| compound | space group | system | method | remark | result |
|---|---|---|---|---|---|
| BaLaCoO4 | I4mm | - | PBEsol | - | N(E) within ~0.2 eV of EF 0.381 states/eV per atom; near-EF spin polarization -68.56 %; highest spin magnetic moment among all atomic sites 1.887 μB |
| La2Rh4CuNiB2 | I4/mmm | - | SevenNet-l3i5 (machine-learned potential) | - | cell volume per atom 15 Å^3/atom |
| Hf4CN | Cmmm | - | PBEsol | - | cell volume per atom 16 Å^3/atom |
| NaMgBO3 | P-1 | - | LDA | - | formation energy -2.7 eV per atom |
| Sn4GeTe5 | R-3m | - | HSE06 | doubtful: it includes the strain energy of another functional's geometry | formation energy -0.2 eV per atom |
| RbCuS | I4/mmm | started as I-4m2 | HSE06 | - | calculated minimum direct energy gap 2.912 eV |
| TiNi6P4 | P-6m2 | - | PBEsol | - | N(E) within ~0.4 eV of EF 0.650 states/eV per atom; VRH shear modulus G 48.68 GPa; E_VRH 135.6 GPa; elastic tensor component C11 274.8 GPa; elastic tensor component C12 186.9 GPa; elastic tensor component C13 175.4 GPa |
| TiRu3 | P63/mmc | - | AM05 | - | cell volume per atom 14 Å^3/atom |
| ordered Sn0.375Si0.125Ge0.5 | Cm | uniaxial strain ε = -3% along [001] | AM05 | - | N(E) within ~0.2 eV of EF 0.105 states/eV per atom |
| Na2LaBiTe4 | P2/m | - | PBEsol | - | VRH shear modulus G 15.87 GPa; E_VRH 40.26 GPa; Poisson's ratio (Voigt–Reuss–Hill average) 0.269; polycrystalline longitudinal sound velocity 2.961 km s⁻¹; transverse acoustic velocity vT in polycrystalline form 1.666 km s⁻¹ |
| ordered Sn1.5Si1.5Pb | Amm2 | pressurized to 3 GPa | HSE06 | - | frequency of the lowest Γ-point optical mode (negative values denote imaginary frequencies) 12.46 cm⁻¹ |
| MgVBr4 | P2/m | - | rVV10 | - | maximum zone-centre vibrational frequency of the computational cell 271.0 cm⁻¹; highest spin magnetic moment among all atomic sites 2.655 μB |